Simulation summary

1. InGaZnO4 in a low-density amorphous state at 4.75 g/cm³, Ga atom (bonded to 4 O; 3.43 Å from the defect) at interstitial H (charge -1; as H on metal; nearest metals Ga at 1.5 Å, In at 3.0 Å, Ga at 3.2 Å, Ga at 3.4 Å and Ga at 3.5 Å): DFT (r2SCAN) (remark: not checked against measurements; a learned potential made the glass; usually not the lowest form at this charge; without the cell's charged background, about 0.2 eV higher per unit of positive charge; with the core hole its sign may differ) initial-state Ga 1s core-level binding energy shift relative to the Ga average in the defect-free film -0.29 eV, initial-state Ga 1s core-level binding energy shift relative to the same atom in the defect-free structure -0.11 eV